Simulation summary

When a shorted capacitor of tetragonal (P4mm) BaTiO3 (001) between Ag(001) electrodes (17 cation planes thick, ending in TiO2, fcc Ag strained to fit the film, abrupt single-domain model, planes counted from the interface that the polarization points away from) is calculated with r²SCAN+rVV10 (remark: not checked against measurements), the DOS at the Fermi level in cation layer 1 is 0.070 per eV per cation, the DOS at the Fermi level in cation layer 2 is 0.0031 per eV per cation, the DOS at the Fermi level in cation layer 3 is 0.065 per eV per cation, the DOS at the Fermi level in cation layer 4 is 0.0012 per eV per cation, the DOS at the Fermi level in cation layer 5 is 0.13 per eV per cation and the DOS at the Fermi level in cation layer 6 is 0.0022 per eV per cation.
We ran PBE0-D3(BJ) on gaseous BHF2 and found that its dipole moment (magnitude) is 0.90 D, its E(HOMO) is -10.88 eV, its calculated ΔE_HOMO-LUMO is 10.40 eV, its ZPE is 47.0 kJ/mol and its standard molar entropy at 298 K is 245 J/(mol K).
We ran r²SCAN+rVV10 on an inhibitor layer of hexanethiol (bound by HexSH → C6H13S* + ½ H2) on clean TiN(100) (slab cell with a surface area of 1.78 nm²) (remark: this method missed its lab check on layers' densities and losses) and found that its θ_sat, until sites run out or further molecules gain over 0.9 eV less than the first is 5.6 molecules per nm².
We ran ωB97M-V//r²SCAN+rVV10 on MoO2Cl2 on the aminated (001) surface of monoclinic HfO2, carrying 3.8 bridging NH2 and 3.8 bridging OH groups per nm² (not dissociated, surface concentration 0.95E14 cm-2) (remark: not checked against measurements; the surface is metastable, as it has a lower form) and found that its energy of adsorption, negative when adsorption is favorable is -2.01 eV.
When Si-site W (W_{Si}) in 4H-SiC (4H polytype, charge +1, spin 1/2, on the quasi-cubic site of Si, about Cs symmetry, nucleus: Si with 4 C at 1.88 to 1.89 Å, 3.18 Å from the atom with the most spin) is calculated with HSE06 hybrid DFT (remark: the isotropic part lacks core polarization), the smallest-magnitude principal value of the ²⁹Si hyperfine tensor is -56.0 MHz, the middle principal silicon-29 HFC value by magnitude is -56.2 MHz and the ²⁹Si HF tensor principal value A_ii (largest in magnitude) is -68.8 MHz.
We ran LAK on r²SCAN geometries on a Ga atom (bonded to 4 O at 1.78 to 1.91 Å) in amorphous multicomponent oxide with In, Ga and Zn cations in a mole ratio of 1:3:6 (quenched sample no. 2, free of defects) (remark: such values missed their lab check; a learned potential made the glass) and found that its quadrupole interaction constant C_Q of the ⁷¹Ga nucleus is 18.0 MHz.
We ran HSE06 + Boltzmann transport with a constant relaxation time on Ti2TlC [P63/mmc] (r2SCAN structure) (remark: the same calculation in r2SCAN missed its lab check on Hall coefficients for a constant mean free path; so anisotropic that a polycrystal's value can lie far from the mean) and found that its low-field Hall coefficient R_0 for H ∥ a at T = 295 K is -1.42 ×10⁻¹⁰ m³/C, its low-field ordinary Hall coefficient R_H at 295 K for B ∥ c is 2.22 ×10⁻¹⁰ m³/C and its direction-averaged ordinary low-field Hall coefficient R_H at 295 K (negative for electrons) is -0.207 ×10⁻¹⁰ m³/C.
We ran r2SCAN meta-GGA on Sc-doped polar orthorhombic HfO2 (Pca2₁) with Sc on 18.8% of cation sites and charge-compensating vacancies on 4.69% of O sites (cell and ions relaxed to zero stress, single Hf26Sc6O61 SQS cell) (remark: not checked against measurements; the polar phase is strongly distorted; a more distorted form of the stress-free polar phase is lower) and found that its lattice parameter a is 5.185 Å, its unit-cell parameter b is 5.049 Å and its c lattice parameter is 5.075 Å.